First-principles data

[r²SCAN+rVV10 on rescaled rev-vdW-DF2 geometries] substitutional Mo on the Ti site 1.3 Å below the Si-terminated C49-TiSi₂(021) surface, axes a < c < b (remark: the same calculation in rev-vdW-DF2 missed its lab check on pure metals; the real surface would probably be partly covered by its own adatoms): ΔE_sub (Mo from Mo(s), Ti to Ti(s)) = 0.89 eV, segregation energy relative to the equivalent site 4.5 Å below the surface (negative if this site is favored) = -0.18 eV
[r²SCAN+rVV10 on rescaled rev-vdW-DF2 geometries] I in place of one Si atom 2.6 Å below the Si/Ti-terminated Ti5Si3(0001) surface (remark: the same calculation in rev-vdW-DF2 missed its lab check on pure metals; the slab may have a lower magnetic state): I-for-Si substitutional energy with μ(I) = E(HI, gas) − ½E(H₂, gas) and μ(Si) = E(solid Si) per atom = 2.48 eV
[rev-vdW-DF2] S in place of one Mo atom 2.4 Å below the Si-terminated hexagonal MoSi2(10-11) surface, S relaxes off the site (remark: this method missed its lab check on pure metals; metastable, as a structure with a displaced host atom lies over 1 eV lower): ΔE for host + H₂S(g) → host with S replacing one Mo + H₂(g) + Mo(s) = 3.37 eV, segregation energy relative to the equivalent site 4.6 Å below the surface (negative if this site is favored) = -0.33 eV